a-In–Ga–Zn–O with cation ratio In:Ga:Zn = 5:1:6, O atom (bonded to 3 In and 1 Zn; 3.98 Å from the defect) at interstitial H (charge +1; as a hydroxyl; nearest metals In at 2.5 Å, In at 2.6 Å, In at 2.7 Å, Ga at 2.7 Å and Zn at 3.0 Å)
functional: LAK on r2SCAN geometries
remark: such values missed their lab check; a learned potential made the glass
NQCC C_Q for ¹⁷O: 1.87 MHz

amorphous InGaZnO4 quenched at 3 K/ps, O atom (bonded to 2 Ga and 1 Zn; 2.50 Å from the defect) at an O vacancy holding one H (charge -1; as H on metal; the missing O was bonded to 3 Ga; nearest metals Ga at 1.7 Å, Ga at 2.0 Å, Ga at 2.2 Å, Ga at 3.0 Å and Zn at 3.3 Å)
functional: LAK on r2SCAN geometries
remark: such values missed their lab check; a learned potential made the glass; metals trap two of the electrons, and in HSE06 such forms are almost never as stable as charge +1
NQCC C_Q for ¹⁷O: 4.59 MHz

a-In–Ga–Zn–O with cation ratio In:Ga:Zn = 3:1:2, O atom (bonded to 2 Ga and 2 Zn; to 2 Ga and 1 Zn without the defect; 3.21 Å from the defect) at an O vacancy with one H 2.8 Å away (charge -1; as H on metal; the missing O was bonded to 2 In, 1 Ga and 1 Zn; the metals nearest to the vacant site are In at 1.5 Å, In at 2.1 Å, Zn at 2.2 Å, Ga at 2.2 Å and Ga at 3.4 Å)
functional: r2SCAN meta-GGA
remark: such values missed their lab check; a learned potential made the glass; metals trap two of the electrons, and in HSE06 such forms are almost never as stable as charge +1
NQCC C_Q for ¹⁷O: 2.32 MHz
EFG tensor asymmetry: 0.73

amorphous In-Zn-O with In:Zn = 1:2, O atom (bonded to 3 Zn at 1.87 to 1.92 Å), defect-free, melt-quenched sample 5
functional: HSE06 on r2SCAN geometries
remark: such values missed their lab check; a learned potential made the glass
NQCC C_Q for ¹⁷O: 2.58 MHz

amorphous In-Ga-O with In:Ga = 1:2, O atom (bonded to 2 In and 1 Ga; 3.84 Å from the defect) at an O vacancy (charge 0; the missing O was bonded to 2 Ga; nearest metals Ga at 1.6 Å, Ga at 1.7 Å, Ga at 2.6 Å, In at 3.3 Å and In at 3.5 Å)
functional: HSE06 on r2SCAN geometries
remark: such values missed their lab check; a learned potential made the glass
NQCC C_Q for ¹⁷O: 5.55 MHz

amorphous In-Ga-Zn oxide (In:Ga:Zn = 5:1:3), O atom (neighbours Zn at 1.99 Å (which has 3 O), In at 2.13 Å (5 O), In at 2.25 Å (6 O), In at 2.41 Å (5 O); 2.51 Å from the defect) at an O vacancy (charge 0; the missing O was bonded to 2 In and 2 Zn; nearest metals Zn at 1.6 Å, Zn at 1.7 Å, In at 2.0 Å, In at 2.3 Å and Ga at 3.3 Å)
functional: r2SCAN meta-GGA
remark: such values missed their lab check; a learned potential made the glass; the structure isn't a minimum in HSE06
NQCC C_Q for ¹⁷O: 5.51 MHz
EFG tensor asymmetry: 0.28

a-In–Ga–Zn–O with cation ratio In:Ga:Zn = 2:1:2, O atom (bonded to 1 In, 1 Ga and 1 Zn at 1.83 to 2.11 Å), defect-free, melt-quenched sample 6
functional: HSE06 on r2SCAN geometries
remark: such values missed their lab check; a learned potential made the glass
NQCC C_Q for ¹⁷O: 4.73 MHz

amorphous In-Ga-Zn oxide (In:Ga:Zn = 1:2:1), O atom (bonded to 2 Ga and 1 Zn at 1.83 to 1.94 Å), defect-free, quenched sample 6
functional: r2SCAN meta-GGA
remark: such values missed their lab check; a learned potential made the glass
NQCC C_Q for ¹⁷O: 4.07 MHz
EFG tensor asymmetry: 0.83